{"formula": "YbP₅", "sg": "P2₁", "xc": "r2SCAN meta-GGA", "nearest-neighbour spacing d(P–P) [Å]": 2.17, "first-neighbor distance r(Yb–P) [Å]": 2.88}
{"formula": "HfTaCo₂Ir₂Zn₂", "sg": "P4̄m2", "xc": "r2SCAN meta-GGA", "first-neighbor distance r(Ir–Zn) [Å]": 2.62, "first-neighbor distance r(Ta–Ir) [Å]": 2.62, "first-neighbor distance r(Co–Zn) [Å]": 2.63, "first-neighbor distance r(Ta–Co) [Å]": 2.63, "first-neighbor distance r(Hf–Co) [Å]": 2.68}
{"formula": "Ni₆Ge₂B", "sg": "P6̄2m", "xc": "r2SCAN meta-GGA", "first-neighbor distance r(Ni–B) [Å]": 2.07, "first-neighbor distance r(Ni–Ge) [Å]": 2.39}
{"formula": "Fe2PdPt", "sg": "P4/mmm", "xc": "r2SCAN meta-GGA", "first-neighbor distance r(Fe–Pd) [Å]": 2.68, "first-neighbor distance r(Fe–Pt) [Å]": 2.68}
{"formula": "Sc₂AgAuSn₂", "sg": "Pm", "xc": "r2SCAN meta-GGA", "first-neighbor distance r(Ag–Sn) [Å]": 2.79, "first-neighbor distance r(Sc–Au) [Å]": 2.79, "first-neighbor distance r(Au–Sn) [Å]": 2.80, "first-neighbor distance r(Sc–Ag) [Å]": 2.80}
{"formula": "NiRuRh", "sg": "Imm2", "xc": "r2SCAN meta-GGA", "first-neighbor distance r(Ru–Rh) [Å]": 2.57, "first-neighbor distance r(Ni–Rh) [Å]": 2.58}
{"formula": "Rb2NaNi2F7", "sg": "I4/mmm", "xc": "r2SCAN+U", "first-neighbor distance r(Ni–F) [Å]": 1.96, "first-neighbor distance r(Na–F) [Å]": 2.75, "first-neighbor distance r(Rb–F) [Å]": 2.84}
{"formula": "CuThI", "sg": "P3̄m1", "xc": "r2SCAN+rVV10", "nearest-neighbour spacing d(Cu–Cu) [Å]": 2.44, "first-neighbor distance r(Cu–Th) [Å]": 2.97, "first-neighbor distance r(Th–I) [Å]": 3.35}
{"formula": "Ca4PdSn", "sg": "C2/c", "xc": "r2SCAN meta-GGA", "first-neighbor distance r(Ca–Pd) [Å]": 2.99, "first-neighbor distance r(Ca–Sn) [Å]": 3.28}
{"formula": "Ca₇Cu₁₇O₂₄", "sg": "Pmm2", "xc": "r2SCAN+U", "first-neighbor distance r(Cu–O) [Å]": 1.88, "first-neighbor distance r(Ca–O) [Å]": 2.20}
{"formula": "Dy2OsB6", "sg": "Pbam", "xc": "r2SCAN meta-GGA", "nearest-neighbour spacing d(B–B) [Å]": 1.72, "first-neighbor distance r(Os–B) [Å]": 2.34, "first-neighbor distance r(Dy–B) [Å]": 2.60}
{"formula": "C₁₀H₈N₁₄Zn", "sg": "P1̄", "xc": "r2SCAN+rVV10", "first-neighbor distance r(C–H) [Å]": 1.08, "nearest-neighbour spacing d(N–N) [Å]": 1.13, "first-neighbor distance r(C–N) [Å]": 1.34, "nearest-neighbour spacing d(C–C) [Å]": 1.38, "first-neighbor distance r(Zn–N) [Å]": 2.11}
{"formula": "Hg₂TcF₆", "sg": "P1̄", "xc": "r2SCAN meta-GGA", "first-neighbor distance r(Tc–F) [Å]": 1.93, "first-neighbor distance r(Hg–F) [Å]": 2.22}
{"formula": "C₂₈H₂₆N₄O₁₀S₂", "sg": "P1̄", "xc": "r2SCAN+rVV10", "first-neighbor distance r(H–O) [Å]": 0.97, "first-neighbor distance r(C–H) [Å]": 1.08, "first-neighbor distance r(C–O) [Å]": 1.23, "first-neighbor distance r(C–N) [Å]": 1.32, "nearest-neighbour spacing d(C–C) [Å]": 1.37, "first-neighbor distance r(C–S) [Å]": 1.72}
{"formula": "Pb₂NiPdO₆", "sg": "R3", "xc": "r2SCAN+U", "first-neighbor distance r(Pd–O) [Å]": 1.99, "first-neighbor distance r(Ni–O) [Å]": 2.04, "first-neighbor distance r(Pb–O) [Å]": 2.21}
{"formula": "HfTiN", "sg": "P3m1", "xc": "r2SCAN meta-GGA", "first-neighbor distance r(Ti–N) [Å]": 2.13, "first-neighbor distance r(Hf–N) [Å]": 2.23}